Computed values

β-Si3N4(0001) with surface group densities of 6.0 nm⁻² for OH and 6.0 nm⁻² for NH, etch step (*N)2(*NH)SiF + H2O(g) → (*N)(*NH)SiF(OH) + *NH (H2O breaking the Si-N back bond (to *N)), supercell cross-section 1.50 nm²
functional: HSE06-D3(BJ)//r2SCAN+rVV10
remark: r2SCAN+rVV10 missed its lab check on barriers; a higher saddle may lie on the way; the saddle covers only a later part of the step; the saddle may be that of another motion; the surface is metastable, as it has a lower form
forward barrier from the adsorbed state: 1.88 eV
transition-state energy relative to the separated reactants: 1.35 eV

SiO2(101) surface (α-cristobalite) bearing 4.9 OH/nm² as single silanols, reaction O-Hf(NEtMe)3* + H2Se → O-Hf(NEtMe)2(SeH)* + HNEtMe (co-reactant's ligand exchange; following O-H* + Hf(NEtMe)4 → O-Hf(NEtMe)3* + HNEtMe; the grafted Hf is bonded to one O and one OH of the surface), periodic surface cell, 1.63 nm²
functional: r2SCAN+rVV10
remark: this method missed its lab check on barriers; a lower path may exist
Ea (relative to the adsorbed state): 0.56 eV
transition-state energy relative to the separated reactants: 0.10 eV

stepped Si(001)-(2×1) with rebonded SB steps, H-terminated except at the reaction site, reaction Si2H5* + H* → SiH2* + SiH4(g) (elimination from an adsorbed fragment; the group's SiH3 leaves with the other site's H) at two neighbouring rebonded atoms at a step's foot (Si-Si2H5 and Si-H), periodic surface cell, 4.73 nm²
functional: HSE06-D3(BJ)//r2SCAN+rVV10 with a ωB97M-V cluster correction
remark: not checked against measurements
forward activation energy: 2.82 eV
reverse activation barrier measured from the adsorbed final state: 1.78 eV

(2×1) phase of H-covered Si(001), reaction SiHCl(g) + H* → SiH2Cl* (insertion in a surface bond) at a surface Ge atom next to Si, periodic surface cell, 2.36 nm²
functional: HSE06-D3(BJ)//r2SCAN+rVV10
remark: not checked against measurements; a lower path may exist
Ea (relative to the adsorbed state): 0.33 eV
transition-state energy relative to the separated reactants: -0.75 eV
activation energy for the back reaction: 2.00 eV

hydroxylated monoclinic HfO2(-111) with 2.3×10¹⁴ cm⁻² terminal and 2.3×10¹⁴ cm⁻² bridging OH groups, reaction O-H* + Hf(MeCp)2Me(OMe) → O-Hf(MeCp)2Me* + MeOH (first ligand exchange), periodic surface cell, 1.31 nm²
functional: HSE06-D3(BJ)//r2SCAN+rVV10
remark: r2SCAN+rVV10 missed its lab check on barriers; a lower path may exist
Ea (relative to the adsorbed state): 0.66 eV
transition-state energy relative to the separated reactants: -1.19 eV
barrier for the back reaction out of an intermediate: 0.37 eV
overall reaction barrier, maximum energy rise from any state to a subsequent state, including product desorption: 0.66 eV

bare (11-20) face of GaN, reaction AlCl3(g) → AlCl2* + Cl* (dissociative adsorption; AlCl2 goes to the N atom and Cl to the Ga atom) at two bonded surface atoms (bare Ga and bare N), slab area 1.14 nm² per cell
functional: RPBE//r2SCAN+rVV10
remark: r2SCAN+rVV10 missed its lab check on barriers
forward barrier from the adsorbed state: 1.57 eV
transition-state energy relative to the separated reactants: -0.30 eV
backward energy barrier: 0.16 eV

otherwise H-covered 4H-SiC(0001) with bilayer steps, reaction Cl* + H* → HCl(g) (recombinative desorption) at an atom of a step's edge and a top atom bonded to it (C-Cl and Si-H), 2.62 nm² cell
functional: rev-vdW-DF2//r2SCAN+rVV10
remark: r2SCAN+rVV10 missed its lab check on barriers; a higher saddle may lie on the way; a lower path may exist; other bonds change too; the saddle covers only part of the step; the surface rearranged as it relaxed
forward activation energy: 2.59 eV
overall reaction barrier, maximum energy rise from any state to a subsequent state, including product desorption: 3.83 eV